| Crystal | Case | Theory | Remark | Result |
|---|---|---|---|---|
| β-Si$_3$N$_4$(0001) with NH$_2$ at 6.0 × 10¹⁴ cm⁻² and NH at 6.0 × 10¹⁴ cm⁻² | reaction Ga-N-H* + TiCl4 → Ga-N-TiCl3* + HCl (next cycle's ligand exchange; following N-H* + GaMe3 → N-GaMe2* + CH4 and then N-GaMe2* + NH3 → N-GaMe(NH2)* + CH4 and then N-GaMe(NH2)* + NH3 → N-Ga(NH2)2* + CH4; the grafted Ga is bonded to one N and one NH2 of the surface), computational cell spanning 1.50 nm^2 | transition-state theory on HSE06-D3(BJ)//r2SCAN+rVV10 with a ωB97M-V cluster correction | r2SCAN+rVV10 missed its lab check on barriers; a higher saddle may lie on the way; the products lie above the transition state; this method's largest rise lies between other states | lg(k/s⁻¹) for passage over the barrier from the adsorbed state at 100 °C -0.7; lg(k/s⁻¹) for passage over the barrier from the adsorbed state at 200 °C 2.1; lg(k/s⁻¹) for passage over the barrier from the adsorbed state at 300 °C 3.9; lg(k/s⁻¹) for passage over the barrier from the adsorbed state at 400 °C 5.1 |
| α-cristobalite SiO$_2$(101) with a single-silanol density of 4.9 nm⁻² | reaction Sn-O-H* + Ti(OMe)4 → Sn-O-Ti(OMe)3* + MeOH (next cycle's ligand exchange; following O-H* + SnCl4 → O-SnCl3* + HCl and then O-SnCl3* + H2O → O-SnCl2(OH)* + HCl and then O-SnCl2(OH)* + H2O → O-SnCl(OH)2* + HCl and then O-SnCl(OH)2* + H2O → O-Sn(OH)3* + HCl; the grafted Sn is bonded to one O and one OH of the surface), computational cell spanning 1.63 nm^2 | transition-state theory on RPBE//r2SCAN+rVV10 | r2SCAN+rVV10 missed its lab check on barriers; a lower path may exist; other bonds change too; the starting surface has a lower form | lg(k/s⁻¹) for passage over the barrier from the adsorbed state at 100 °C 3.0; lg(k/s⁻¹) for passage over the barrier from the adsorbed state at 200 °C 5.0; lg(k/s⁻¹) for passage over the barrier from the adsorbed state at 300 °C 6.3; lg(k/s⁻¹) for passage over the barrier from the adsorbed state at 400 °C 7.2 |
| hydroxylated monoclinic HfO2(-111), with 2.3 terminal OH and 2.3 bridging OH per nm² | reaction Co(CO)3(NO) → Co(CO)2(NO)* + CO (neutral ligand's displacement), 1.31 nm² cell | transition-state theory on ωB97M-V//r2SCAN+rVV10 | not checked against measurements; a higher saddle may lie on the way; a more strongly bound state lies off this path; its electronic state is in doubt; the products lie above the transition state | common logarithm of the rate constant in s⁻¹ for the adsorbed reactant to cross the barrier at 100 °C 4.4; common logarithm of the rate constant in s⁻¹ for the adsorbed reactant to cross the barrier at 200 °C 6.3; common logarithm of the rate constant in s⁻¹ for the adsorbed reactant to cross the barrier at 300 °C 7.5; common logarithm of the rate constant in s⁻¹ for the adsorbed reactant to cross the barrier at 400 °C 8.4 |
| Si(001)-(2×1) with all other surface sites capped by H | reaction GeCl4(g) → GeCl3* + Cl* (dissociative adsorption) at neighbouring atoms of two dimers in one row (bare Si and bare Si), 2.36 nm² simulation cell | transition-state theory on HSE06-D3(BJ)//r2SCAN+rVV10 | r2SCAN+rVV10 missed its lab check on barriers; a lower path may exist | common logarithm of the rate constant in s⁻¹ for the adsorbed reactant to cross the barrier at 800 °C 11.5; common logarithm of the rate constant in s⁻¹ for the adsorbed reactant to cross the barrier at 1000 °C 11.7 |
| hydroxylated alpha-Al$_2$O$_3$ (0001) surface with 15.3 bridging OH groups per square nanometre | reaction Ni(CO)4 → Ni(CO)3* + CO (neutral ligand's displacement), 1.37 nm² simulation cell | transition-state theory on HSE06-D3(BJ)//r2SCAN+rVV10 | not checked against measurements | common logarithm of the rate constant in s⁻¹ for the adsorbed reactant to cross the barrier at 300 °C 6.0; common logarithm of the rate constant in s⁻¹ for the adsorbed reactant to cross the barrier at 400 °C 7.2 |
| Ge(001)-(2×1) with all other surface sites capped by H | reaction GeH3C4H9(g) → GeH2C4H9* + H* (dissociative adsorption) at the two atoms of one dimer (bare Ge and bare Ge), 2.56 nm² simulation cell | transition-state theory on rev-vdW-DF2//r2SCAN+rVV10 | r2SCAN+rVV10 missed its lab check on barriers | common logarithm of the rate constant in s⁻¹ for the adsorbed reactant to cross the barrier at 300 °C 7.6; common logarithm of the rate constant in s⁻¹ for the adsorbed reactant to cross the barrier at 400 °C 8.3; common logarithm of the rate constant in s⁻¹ for the adsorbed reactant to cross the barrier at 500 °C 8.8 |
| otherwise clean Si$_{0.5}$Ge$_{0.5}$(001)-(2×1) strained to the Si lattice constant (−2.0%) | reaction SiHCl2* → SiHCl* + Cl* (decomposition of an adsorbed fragment; the group's Cl moves to a surface Si atom that is three or more bonds from its site, and its Si atom bonds to a surface Si atom that is two bonds from its site) at the two atoms of one dimer (Si-SiHCl2 and Si-H), 2.36 nm² simulation cell | transition-state theory on RPBE//r2SCAN+rVV10 | r2SCAN+rVV10 missed its lab check on barriers; a state with two lone dangling bonds may have a lower, spin-polarized form; one random arrangement of the alloy | log₁₀ of the first-order rate constant for barrier crossing at 400 °C, in s⁻¹ 6.7; log₁₀ of the first-order rate constant for barrier crossing at 600 °C, in s⁻¹ 8.0; log₁₀ of the first-order rate constant for barrier crossing at 800 °C, in s⁻¹ 8.8; log₁₀ of the first-order rate constant for barrier crossing at 1000 °C, in s⁻¹ 9.4 |
| otherwise clean GaAs(111)A (2×2) | reaction AsH2C(CH3)3(g) + Cl* → AsHC(CH3)3* + HCl(g) (exchange with a surface group; the molecule's H atom bonds to the surface group's Cl atom, and the rest of the molecule stays on the surface) at a surface Ga atom, H* on an As next to the site, 1.66 nm² cell | transition-state theory on ωB97M-V//r2SCAN+rVV10 | not checked against measurements; the barrier may be largely the molecule's release from another site; the products lie above the transition state | common logarithm of the rate constant in s⁻¹ for the adsorbed reactant to cross the barrier at 400 °C -0.2; common logarithm of the rate constant in s⁻¹ for the adsorbed reactant to cross the barrier at 550 °C 2.2; common logarithm of the rate constant in s⁻¹ for the adsorbed reactant to cross the barrier at 700 °C 3.9 |
| clean (10$\bar{1}$0) face of InN | reaction AlCl3(g) → AlCl2* + Cl* (dissociative adsorption; AlCl2 goes to the N atom and Cl to the In atom) at two bonded surface atoms (bare In and bare N), 1.61 nm² simulation cell | transition-state theory on r2SCAN+rVV10 | this method missed its lab check on barriers; the saddle may be that of another motion | common logarithm of the rate constant in s⁻¹ for the adsorbed reactant to cross the barrier at 400 °C 8.8; common logarithm of the rate constant in s⁻¹ for the adsorbed reactant to cross the barrier at 550 °C 9.5; common logarithm of the rate constant in s⁻¹ for the adsorbed reactant to cross the barrier at 700 °C 10.0 |
| adsorbate-free rutile TiO$_2$(110) | reaction H2S → SH* + H* (dissociative adsorption), 1.15 nm² simulation cell | transition-state theory on r2SCAN+rVV10 | this method missed its lab check on barriers; sensitive to the slab's thickness | common logarithm of the rate constant in s⁻¹ for the adsorbed reactant to cross the barrier at 100 °C 11.4; common logarithm of the rate constant in s⁻¹ for the adsorbed reactant to cross the barrier at 200 °C 11.6; common logarithm of the rate constant in s⁻¹ for the adsorbed reactant to cross the barrier at 300 °C 11.6; common logarithm of the rate constant in s⁻¹ for the adsorbed reactant to cross the barrier at 400 °C 11.7 |
| otherwise clean GaN(10$\bar{1}$0) under +1.5% in-plane strain | reaction CH3* + H* → CH4(g) (recombinative desorption) at two bonded surface atoms (Ga-CH3 and N-H), 1.35 nm² simulation cell | transition-state theory on ωB97M-V//r2SCAN+rVV10 | r2SCAN+rVV10 missed its lab check on barriers | log₁₀ of the first-order rate constant for barrier crossing at 700 °C, in s⁻¹ 0.5; log₁₀ of the first-order rate constant for barrier crossing at 900 °C, in s⁻¹ 2.7; log₁₀ of the first-order rate constant for barrier crossing at 1100 °C, in s⁻¹ 4.3 |